Computed values

compound & space group & theory & average volume of palladium atoms by Bader partitioning [Å^3] & average volume of gold atoms by Bader partitioning [Å^3] & average volume of tin atoms by Bader partitioning [Å^3] \\
\hline
Pd4Au3Sn2 & C2/m & r2SCAN & 16.3 & 18.5 & 16.0 \\